{"compound": "LiNaTe", "space_group": "P4/nmm, tetragonal", "method": "r2SCAN meta-GGA", "mass density [g/cc]": 3.49, "E_hull (compound itself excluded from the hull) [meV/atom]": -13, "cohesive energy [eV per atom]": 2.82}
{"compound": "Be2TeSe", "space_group": "P4/nmm", "method": "r²SCAN+rVV10", "mass density [g/cc]": 3.77, "E_hull (compound itself excluded from the hull) [meV/atom]": 192, "cohesive energy [eV per atom]": 3.76}
{"compound": "Cu3Mo", "space_group": "P3, trigonal", "method": "r2SCAN meta-GGA", "mass density [g/cc]": 9.45, "E_hull (compound itself excluded from the hull) [meV/atom]": 45, "cohesive energy [eV per atom]": 4.28, "D(E_F) [per eV per atom]": 0.38}
{"compound": "LiCa4La6V6O26", "space_group": "P-3", "method": "r2SCAN meta-GGA", "mass density [g/cc]": 4.67, "E_hull (compound itself excluded from the hull) [meV/atom]": 80, "cohesive energy [eV per atom]": 6.32, "D(E_F) [per eV per atom]": 0.36}
{"compound": "Rh2Nb3As2", "space_group": "P-3, trigonal", "method": "r²SCAN+rVV10", "mass density [g/cc]": 9.27, "E_hull (compound itself excluded from the hull) [meV/atom]": 140, "cohesive energy [eV per atom]": 6.01, "D(E_F) [per eV per atom]": 0.43}
{"compound": "AuGaZrO4", "space_group": "C2/m", "method": "r2SCAN meta-GGA", "mass density [g/cc]": 7.01, "E_hull (compound itself excluded from the hull) [meV/atom]": 101, "cohesive energy [eV per atom]": 5.60}
{"compound": "TiHf2Li4S6", "space_group": "P21/m, monoclinic", "system": "ISPIN = 1", "method": "r2SCAN meta-GGA", "mass density [g/cc]": 4.88, "cohesive energy [eV per atom]": 4.71, "D(E_F) [per eV per atom]": 0.407}
{"compound": "Nb8C", "space_group": "I4/mmm, tetragonal", "method": "r2SCAN meta-GGA", "mass density [g/cc]": 8.17, "E_hull (compound itself excluded from the hull) [meV/atom]": 97, "cohesive energy [eV per atom]": 6.66, "D(E_F) [per eV per atom]": 0.96}
{"compound": "InPtFeO5", "space_group": "Pbam, orthorhombic", "method": "r²SCAN+U", "mass density [g/cc]": 8.14, "E_hull (compound itself excluded from the hull) [meV/atom]": 145}
{"compound": "Ce4Os3", "space_group": "C2/m", "method": "r2SCAN meta-GGA", "mass density [g/cc]": 12.13, "E_hull (compound itself excluded from the hull) [meV/atom]": 11, "cohesive energy [eV per atom]": 5.98, "D(E_F) [per eV per atom]": 1.24}
{"compound": "MoHfZnO6", "space_group": "P21/c, monoclinic", "method": "r2SCAN meta-GGA", "mass density [g/cc]": 7.05, "E_hull (compound itself excluded from the hull) [meV/atom]": 80, "cohesive energy [eV per atom]": 5.90}
{"compound": "CuIrSi2", "space_group": "Pmc21, orthorhombic", "method": "r2SCAN meta-GGA", "mass density [g/cc]": 9.38, "cohesive energy [eV per atom]": 5.41, "D(E_F) [per eV per atom]": 0.227}
{"compound": "Ni2Pd3", "space_group": "P-3m1", "method": "r2SCAN meta-GGA", "mass density [g/cc]": 10.73, "E_hull (compound itself excluded from the hull) [meV/atom]": 70, "cohesive energy [eV per atom]": 4.27, "D(E_F) [per eV per atom]": 0.92}
{"compound": "SnAu2RaS4", "space_group": "Pban, orthorhombic", "method": "r2SCAN meta-GGA", "mass density [g/cc]": 6.30, "E_hull (compound itself excluded from the hull) [meV/atom]": 38, "cohesive energy [eV per atom]": 3.77}
{"compound": "CoBaO2", "space_group": "I-42d, tetragonal", "method": "r2SCAN meta-GGA", "mass density [g/cc]": 6.20, "E_hull (compound itself excluded from the hull) [meV/atom]": 92, "cohesive energy [eV per atom]": 5.04}
{"compound": "SnCu3BiS4", "space_group": "P1, triclinic", "method": "r²SCAN+rVV10", "mass density [g/cc]": 5.67, "E_hull (compound itself excluded from the hull) [meV/atom]": 31, "cohesive energy [eV per atom]": 3.77, "D(E_F) [per eV per atom]": 0.41}
{"compound": "RbN", "space_group": "P21/m", "method": "r2SCAN meta-GGA", "mass density [g/cc]": 2.15, "E_hull (compound itself excluded from the hull) [meV/atom]": 8, "cohesive energy [eV per atom]": 2.90, "D(E_F) [per eV per atom]": 0.62}
{"compound": "Fe3Mn4Sb3", "space_group": "Amm2, orthorhombic", "method": "r²SCAN+rVV10", "mass density [g/cc]": 7.37, "E_hull (compound itself excluded from the hull) [meV/atom]": 73, "cohesive energy [eV per atom]": 3.78, "D(E_F) [per eV per atom]": 0.51}
{"compound": "B8 barium monoxide", "method": "r2SCAN meta-GGA", "mass density [g/cc]": 6.20, "E_hull (compound itself excluded from the hull) [meV/atom]": 15, "cohesive energy [eV per atom]": 5.18, "measured": "BaO (Fm-3m): density = 5.992 g/cm³, cohesive energy = 5.09 eV per atom"}
{"compound": "Cu3MoO6", "space_group": "P-1", "method": "r2SCAN meta-GGA", "mass density [g/cc]": 5.33, "cohesive energy [eV per atom]": 4.63, "D(E_F) [per eV per atom]": 0.211}
{"compound": "TaAu2F3", "space_group": "P21/m, monoclinic", "system": "ISPIN = 1", "method": "r2SCAN meta-GGA", "mass density [g/cc]": 10.25, "cohesive energy [eV per atom]": 4.95, "D(E_F) [per eV per atom]": 0.133}
{"compound": "TiPbO2", "space_group": "Cmcm, orthorhombic", "system": "ISPIN = 1", "method": "r²SCAN+U+rVV10", "mass density [g/cc]": 7.18, "D(E_F) [per eV per atom]": 0.197}
{"compound": "Sc2Si5Sb3", "space_group": "P3m1, trigonal", "method": "r²SCAN+rVV10", "mass density [g/cc]": 4.18, "E_hull (compound itself excluded from the hull) [meV/atom]": 116, "cohesive energy [eV per atom]": 4.43, "D(E_F) [per eV per atom]": 0.14}
{"compound": "Ti2FeRh2Sn2", "space_group": "P-4m2", "method": "r2SCAN meta-GGA", "mass density [g/cc]": 8.35, "E_hull (compound itself excluded from the hull) [meV/atom]": 16, "cohesive energy [eV per atom]": 5.08, "D(E_F) [per eV per atom]": 0.53}